When CaZnAl2 [R-3m] is calculated with PET-OMAD-S (machine-learned potential), the lowest ω_opt(Γ) (< 0 if imaginary) is 48.15 cm^-1.
We ran r2SCAN+rVV10 on 2H-MoTe2 [P63/mmc] (-1.5% uniaxial strain along [1-100], other dimensions held) and found that its lowest ω_opt(Γ) (< 0 if imaginary) is 24.49 cm^-1.
We ran DFT-PBEsol on SrCaAu2Zn [No. 44] (uniaxially strained by +1% along [001]) and found that its lowest ω_opt(Γ) (< 0 if imaginary) is 56.63 cm^-1.
We ran r2SCAN+rVV10 on SnPtS2Se2 [No. 187] and found that its lowest ω_opt(Γ) (< 0 if imaginary) is -57.03 cm^-1.
When BaRh2Sn [No. 166] is calculated with MACE-MPA-0 (machine-learned potential), the lowest ω_opt(Γ) (< 0 if imaginary) is 38.22 cm^-1.
We ran DFT-r2SCAN on SrCaSb [I4/mmm] (at 4 GPa) and found that its lowest ω_opt(Γ) (< 0 if imaginary) is 69.16 cm^-1.
When NiAs-type titanium(II) sulfide (uniaxially strained by -2.4% along [1-100]) is calculated with DFT-PBEsol, the lowest ω_opt(Γ) (< 0 if imaginary) is 253.8 cm^-1.
We ran r2SCAN+D4 on caesium lithium sulphate [No. 216] (lattice fixed to that of CsLiSeO4) and found that its lowest ω_opt(Γ) (< 0 if imaginary) is 64.28 cm^-1, its mean high-frequency relative permittivity is 2.153, its zero-frequency electronic refractive index (directional average) is 1.467 and its birefringence (ne − no) is 0.000.
We ran HSE12s on Zn2Si [No. 225] (+2% (001) biaxial strain) and found that its lowest ω_opt(Γ) (< 0 if imaginary) is 128.3 cm^-1.
We ran PET-OMAD-S (machine-learned potential) on YZrF6 [No. 225] and found that its lowest ω_opt(Γ) (< 0 if imaginary) is 35.96 cm^-1.
When carbon oxysulfide [No. 160] (at 4.5 gigapascals) is calculated with MACE-MPA-0+D3(BJ) (machine-learned potential), the lowest ω_opt(Γ) (< 0 if imaginary) is 98.29 cm^-1.
We ran DFT-PBEsol on Hf2MoSiC4 [No. 156] (uniaxially strained by +2.25% along [1-100]) (remark: doubtful: the cells may differ in a second way, such as a distortion that only some of them made, so their differences needn't come from the stated change) and found that its lowest ω_opt(Γ) (< 0 if imaginary) is 29.47 cm^-1.